zinc-blende AlP [F-43m], interstitial Ni, neutral
functional: r2SCAN meta-GGA
remark: rough, as an atom is too loosely held to be harmonic
spring constant along the Ni–P axis for each of the 4 nearest P atoms: 1.9 eV/Å²
spring constant along the Ni–Al axis for each of the 6 nearest Al atoms: 0.2 eV/Å²